* aqueous reaction of HF2⁻ and NH4⁺ with SiF3-NHSiH3 (a model cluster for Si3N4) that breaks the Si–N bond, 3 further explicit waters, etchant at 1 mol/L, its parts already together, associative path: LC-ωPBE-D3(BJ)/SMD//B3LYP-D4 (remark: this method missed its lab check) ΔG of adduct intermediate IM4 with respect to the separate reactants at 25 °C -53.0 kJ/mol, ΔG(TS5, Si-N breaking) at 25 °C relative to separated reactants -17.1 kJ/mol
* aqueous-phase scission of the zirconium–oxygen bond in Zr(OH)3-OZr(OH)3 (a molecular model for ZrO2) by H3PO4, no further explicit waters, etchant at 1 mol/L, a path on which the metal first binds the new group: PBE0-D3(BJ)/SMD//B3LYP-D4 (remark: this method missed its lab check; includes the metal's uptake of water; the metal may hold too few waters; forms with a further bridge, which can be much lower, were left out) free energy of the fourth intermediate referenced to the isolated reactants, bond still whole with a new group other than water on the metal, T = 25 °C -69.8 kJ/mol, ΔG(TS5, Zr-O breaking) at 25 °C relative to separated reactants -36.1 kJ/mol, ΔG(separated reactants → product complex) at 25 °C -45.0 kJ/mol
* the aqueous cleavage of the Ge-O bond of Ge(OH)F2-OSiH3 (a cluster model of SiGe's oxide) by F⁻, 3 further explicit waters, etchant at 1 mol/L, associative path: PBE0-D3(BJ)/SMD//B3LYP-D4 (remark: this method missed its lab check) ΔG of adduct intermediate IM4 with respect to the separate reactants at 25 °C -13.1 kJ/mol, ΔG(TS5, Ge-O breaking) at 25 °C relative to separated reactants -4.0 kJ/mol, ΔG(separated reactants → product complex) at 25 °C -27.3 kJ/mol
* the aqueous cleavage of the Si-N bond of Si(OSiH3)(NH2)2-NHSiH3 (a cluster model of silicon oxynitride) by water (helped by NH3), 3 further explicit waters, etchant at 1 mol/L, associative path: ωB97M-V/C-PCM//B3LYP-D4 (remark: this method missed its lab check) ΔG of adduct intermediate IM4 with respect to the separate reactants at 25 °C 49.5 kJ/mol, G(fifth intermediate, adduct) − G(separated reactants) at 25 °C 36.5 kJ/mol, TS6 Gibbs energy vs. free reactants (Si-N bond rupture, 25 °C) 37.4 kJ/mol, ΔG(separated reactants → product complex) at 25 °C -17.7 kJ/mol